Formula & Symmetry & Functional & Magnetic moment per atom [μB/atom] \\
\hline
monoclinic Fe$_4$CrO$_8$ & Cm & r²SCAN+U & 0.00 \\
hexagonal Mg$_3$BN$_3$ & P$\bar{6}$m2 & HSE & 0.00 \\
rhombohedral Mg$_2$TaVO$_6$ & R3 & GGA-PBE & 0.00 \\
CdI2-type CoBr$_2$ & - & r²SCAN+rVV10 & 0.00 \\
monoclinic InTaOBr$_4$ & C2 & HSE06+D3 & 0.00 \\
K3Ta(O2)4 & I-42m & r²SCAN & 0.00 \\
tetragonal NaMn$_2$CuP$_2$ & I4mm & r²SCAN & 0.00 \\
Eu2TiO4 & I4/mmm & r²SCAN & 1.99 \\